Calculated properties

At the r2SCAN level, Sr3RhGa3 in C2/m shows a mean Bader basin volume V_Bader of Sr of 22.1 Å3, a mean Bader basin volume V_Bader of Rh of 27.1 Å3 and a mean Bader basin volume V_Bader of Ga of 31.9 Å3.
At the r2SCAN level, Pd12Te in P-1 shows a mean Bader basin volume V_Bader of Pd of 15.3 Å3 and a mean Bader basin volume V_Bader of Te of 18.2 Å3.
According to r2SCAN, hexagonal Al4SiC4 has a mean Bader basin volume V_Bader of Al of 4.3 Å3, a mean Bader basin volume V_Bader of Si of 5.1 Å3 and a mean Bader basin volume V_Bader of C of 19.6 Å3.
At the r²SCAN+U level, Cs4Fe3F10 in Cmce shows a mean Bader basin volume V_Bader of Cs of 34.2 Å3, a mean Bader basin volume V_Bader of Fe of 9.6 Å3 and a mean Bader basin volume V_Bader of F of 15.3 Å3.
At the r²SCAN+rVV10 level, Rb2Zn3Se4 in Ibam shows a mean Bader basin volume V_Bader of Rb of 27.5 Å3, a mean Bader basin volume V_Bader of Zn of 14.4 Å3 and a mean Bader basin volume V_Bader of Se of 34.7 Å3.
According to r2SCAN, Fe5Ni6Ir in Immm has a mean Bader basin volume V_Bader of Fe of 10.5 Å3, a mean Bader basin volume V_Bader of Ni of 11.4 Å3 and a mean Bader basin volume V_Bader of Ir of 16.7 Å3.
According to r2SCAN, Cr2Pd8Si in Immm has a mean Bader basin volume V_Bader of Cr of 10.9 Å3, a mean Bader basin volume V_Bader of Pd of 16.8 Å3 and a mean Bader basin volume V_Bader of Si of 9.0 Å3.
At the r²SCAN+U+rVV10 level, Tl2AgCuCl5 in Cmc2_1 shows a mean Bader basin volume V_Bader of Tl of 27.3 Å3, a mean Bader basin volume V_Bader of Ag of 18.6 Å3, a mean Bader basin volume V_Bader of Cu of 13.3 Å3 and a mean Bader basin volume V_Bader of Cl of 26.9 Å3.
According to r²SCAN+rVV10, Rb3Fe2Se4 in Pnma has a mean Bader basin volume V_Bader of Rb of 28.2 Å3, a mean Bader basin volume V_Bader of Fe of 13.4 Å3 and a mean Bader basin volume V_Bader of Se of 39.2 Å3.
According to r²SCAN+U, SrLaCoMnO6 in Cm has a mean Bader basin volume V_Bader of Sr of 14.9 Å3, a mean Bader basin volume V_Bader of La of 17.2 Å3, a mean Bader basin volume V_Bader of Co of 7.2 Å3, a mean Bader basin volume V_Bader of Mn of 6.5 Å3 and a mean Bader basin volume V_Bader of O of 11.5 Å3.
According to r²SCAN+rVV10, Rb3ScPa2Te6 in C2/m has a mean Bader basin volume V_Bader of Rb of 29.3 Å3, a mean Bader basin volume V_Bader of Sc of 12.8 Å3, a mean Bader basin volume V_Bader of Pa of 24.5 Å3 and a mean Bader basin volume V_Bader of Te of 46.9 Å3.
According to r²SCAN+rVV10, C12H16FNO4 in P-1 has a mean Bader basin volume V_Bader of C of 8.7 Å3, a mean Bader basin volume V_Bader of H of 5.8 Å3, a mean Bader basin volume V_Bader of O of 15.2 Å3, a mean Bader basin volume V_Bader of N of 10.2 Å3 and a mean Bader basin volume V_Bader of F of 15.7 Å3.